Computed values

r²SCAN gives Cu2In3PdSc3 (space group P-62m, #189) an absolute value of the nuclear quadrupole coupling constant of palladium of 101 MHz, a maximum palladium nuclear quadrupole resonance (NQR) frequency of 30.3 MHz, an EFG tensor eigenvalue V_zz for Cu of 3.44 ×10²¹ V/m², an asymmetry parameter of the electric field gradient at Cu of 0.00, an absolute value of the nuclear quadrupole coupling constant of copper of 18.3 MHz and a maximum copper nuclear quadrupole resonance (NQR) frequency of 9.14 MHz.

r2SCAN+rVV10 predicts that Cs2Cu2Se4U (space group C2/m, #12) has an absolute value of the nuclear quadrupole coupling constant of copper of 7.71 MHz and a maximum copper nuclear quadrupole resonance (NQR) frequency of 4.11 MHz.

r²SCAN gives Al3IrSc2 (space group R-3m, #166) an absolute value of the nuclear quadrupole coupling constant of aluminum of 5.95 MHz and a maximum aluminum nuclear quadrupole resonance (NQR) frequency of 1.78 MHz.

r²SCAN gives AlCoCu2Sc4 (space group R-3m, #166) an absolute value of the nuclear quadrupole coupling constant of copper of 3.14 MHz, a maximum copper nuclear quadrupole resonance (NQR) frequency of 1.57 MHz, an EFG tensor eigenvalue V_zz for Al of -0.58 ×10²¹ V/m², an asymmetry parameter of the electric field gradient at Al of 0.00, an absolute value of the nuclear quadrupole coupling constant of aluminum of 2.05 MHz and a maximum aluminum nuclear quadrupole resonance (NQR) frequency of 0.615 MHz.

r2SCAN+rVV10 gives BaLaAs2Se6 (space group P21/c) an absolute value of the nuclear quadrupole coupling constant of lanthanum of 32.2 MHz and a maximum lanthanum nuclear quadrupole resonance (NQR) frequency of 6.33 MHz.

r²SCAN predicts that Bi2Nb3S6 (space group P63/mcm, #193) has an absolute value of the nuclear quadrupole coupling constant of niobium of 40.2 MHz and a maximum niobium nuclear quadrupole resonance (NQR) frequency of 6.66 MHz.

r²SCAN predicts that NaS6Ta (space group Cc, #9) has an absolute value of the nuclear quadrupole coupling constant of tantalum of 760 MHz and a maximum tantalum nuclear quadrupole resonance (NQR) frequency of 157 MHz.

r²SCAN predicts that H4KNaPd (space group I-4m2, #119) has an absolute value of the nuclear quadrupole coupling constant of sodium of 0.648 MHz, a maximum sodium nuclear quadrupole resonance (NQR) frequency of 0.324 MHz, an EFG tensor eigenvalue V_zz for H of 0.96 ×10²¹ V/m², an asymmetry parameter of the electric field gradient at H of 0.10, an absolute value of the nuclear quadrupole coupling constant of hydrogen of 0.066 MHz and a maximum hydrogen nuclear quadrupole resonance (NQR) frequency of 0.051 MHz.

r2SCAN+rVV10 predicts that C2H9GeNO (space group Pnma, #62) has an absolute value of the nuclear quadrupole coupling constant of oxygen of 13.0 MHz and a maximum oxygen nuclear quadrupole resonance (NQR) frequency of 3.61 MHz.

r2SCAN+rVV10 gives Br8CuGa2Rb (space group P-3, #147) an absolute value of the nuclear quadrupole coupling constant of copper of 3.27 MHz, a maximum copper nuclear quadrupole resonance (NQR) frequency of 1.64 MHz, an EFG tensor eigenvalue V_zz for Ga of -0.38 ×10²¹ V/m², an asymmetry parameter of the electric field gradient at Ga of 0.00, an absolute value of the nuclear quadrupole coupling constant of gallium of 1.58 MHz and a maximum gallium nuclear quadrupole resonance (NQR) frequency of 0.792 MHz.

r2SCAN+rVV10 gives C12H17NO4S (space group P21) an absolute value of the nuclear quadrupole coupling constant of sulfur of 7.18 MHz and a maximum sulfur nuclear quadrupole resonance (NQR) frequency of 3.75 MHz.

r²SCAN predicts that O2SSc2 (space group P-3m1, #164) has an absolute value of the nuclear quadrupole coupling constant of oxygen of 1.18 MHz, a maximum oxygen nuclear quadrupole resonance (NQR) frequency of 0.354 MHz, an EFG tensor eigenvalue V_zz for S of 2.28 ×10²¹ V/m², an asymmetry parameter of the electric field gradient at S of 0.00, an absolute value of the nuclear quadrupole coupling constant of sulfur of 3.82 MHz and a maximum sulfur nuclear quadrupole resonance (NQR) frequency of 1.91 MHz.